Calculated properties

crystal	system	theory	remark	A_iso(³¹P) [MHz]	axial hyperfine parameter b of phosphorus-31 (with A∥ = a + 2b) [MHz]
zincblende InP	phosphorus–silicon complex (P_In–Si_In), charge +2, spin 1/2, about Cs symmetry, nucleus: P with 1 P at 2.25 Å and 3 In at 2.63 to 2.66 Å, 4.29 Å from the atom with the most spin	DD-PBE0 on HSE06 geometries	the isotropic part lacks core polarization	74.7	23.6
3C-GaP	oxygen–hydrogen complex (O_P–H_i), charge +1, spin 1/2, about Cs symmetry, nucleus: P with 4 Ga at 2.35 to 2.36 Å, 5.82 Å from the atom with the most spin, mean of 2 alike	PBEsol on HSE06 geometries	this charge is never the stable one; the isotropic part lacks core polarization; in a test radical the isotropic part was over 25% off the all-electron value	36.5	5.99